GaInSe3 (P6_1)
functional: r²SCAN+rVV10
electron mass (in the ab plane): 0.17 m_e
electron mass (along c): 0.19 m_e

Cs2GaTiS4 (Fddd)
functional: r²SCAN+rVV10
electron mass (along a): 6.8 m_e
electron mass (along b): 9.5 m_e
electron mass (along c): 20 m_e

GdS2Br2 (P-1)
functional: r²SCAN+rVV10
electron mass (along a): 3.5 m_e
electron mass (at 4° from c): 17 m_e

Bi2Sr2RbCs (P4mm)
functional: r²SCAN+rVV10
electron mass (in the ab plane): 0.19 m_e
electron mass (along c): 0.24 m_e